First-principles data

HSE06 on r2SCAN geometries run on amorphous In-Ga-O with In:Ga = 3:1, In atom (bonded to 6 O; 2.73 Å from the defect) at interstitial H (charge +1; as a hydroxyl; nearest metals Ga at 2.2 Å, In at 2.6 Å, In at 2.6 Å, In at 2.7 Å and In at 2.7 Å) (remark: such values missed their lab check, which had only other elements; a learned potential made the glass) finished: quadrupole coupling C_Q of ¹¹⁵In = -155 MHz
LAK on r2SCAN geometries run on amorphous In-Ga-O with In:Ga = 2:1, In atom (bonded to 5 O at 2.08 to 2.22 Å), undefected host, quenched structure no. 7 (remark: such values missed their lab check, which had only other elements; a learned potential made the glass) finished: quadrupole coupling C_Q of ¹¹⁵In = 79 MHz
r²SCAN run on amorphous In-Zn-O with In:Zn = 2:1, In atom (bonded to 5 O; to 6 O without the defect; 2.24 Å from the defect) at an O vacancy with one H 3.8 Å away (charge -1; as H on metal; the missing O was bonded to 3 In and 1 Zn; the metals nearest to the vacant site are Zn at 1.8 Å, In at 1.8 Å, In at 2.2 Å, Zn at 2.9 Å and In at 3.2 Å) (remark: such values missed their lab check, which had only other elements; a learned potential made the glass; it may ionize in a larger cell; metals trap two of the electrons, and in HSE06 such forms are almost never as stable as charge +1) finished: quadrupole coupling C_Q of ¹¹⁵In = 261 MHz, field-gradient asymmetry η = 0.63
LAK on r2SCAN geometries run on amorphous In2O3, In atom (bonded to 5 O at 2.07 to 2.26 Å), defect-free, quenched sample 5 (remark: such values missed their lab check, which had only other elements; a learned potential made the glass) finished: quadrupole coupling C_Q of ¹¹⁵In = 270 MHz
HSE06 on r2SCAN geometries run on amorphous In-Zn-O with In:Zn = 5:1, In atom (bonded to 6 O; to 5 O without the defect; 2.82 Å from the defect) at interstitial H (charge +1; as a hydroxyl; nearest metals In at 2.7 Å, Zn at 2.7 Å, In at 2.8 Å, In at 2.9 Å and In at 3.2 Å) (remark: such values missed their lab check, which had only other elements; a learned potential made the glass; includes a lasting rearrangement of the glass) finished: quadrupole coupling C_Q of ¹¹⁵In = 356 MHz